Simulation summary

Calculations on the Σ33(225)[1-10] STGB in an fcc copper bicrystal with r2SCAN (remark: not checked against measurements) yield a bulk cleavage energy on the grain boundary planes of 3.68 J m⁻². With r2SCAN, we obtain for the Σ5 (210)[001] symmetric tilt grain boundary in rutile TiO2 (remark: not checked against measurements) a bulk cleavage energy on the grain boundary planes of 1.98 J m⁻². Calculations on the Σ51 (551)[1-10] symmetric tilt grain boundary in bcc W with r2SCAN (remark: not checked against measurements) yield a bulk cleavage energy on the grain boundary planes of 7.45 J m⁻². Calculations on the Σ59 (553)[1-10] symmetric tilt grain boundary in diamond-cubic Ge with r2SCAN (remark: not checked against measurements) yield a bulk cleavage energy on the grain boundary planes of 2.49 J m⁻². With r2SCAN, we obtain for the Σ51 (772)[1-10] symmetric tilt grain boundary in bcc Nb (remark: not checked against measurements) a bulk cleavage energy on the grain boundary planes of 4.80 J m⁻². Calculations on the Σ19 (32-50)[0001] symmetric tilt grain boundary in hcp Hf with r2SCAN (remark: not checked against measurements) yield a bulk cleavage energy on the grain boundary planes of 4.07 J m⁻². Calculations on the (21-32) twin boundary in hcp Zr with r2SCAN (remark: not checked against measurements) yield a bulk cleavage energy on the grain boundary planes of 3.66 J m⁻². Calculations on the (20-23) twin boundary in WC-type TaN with r2SCAN (remark: not checked against measurements) yield a bulk cleavage energy on the grain boundary planes of 6.56 J m⁻².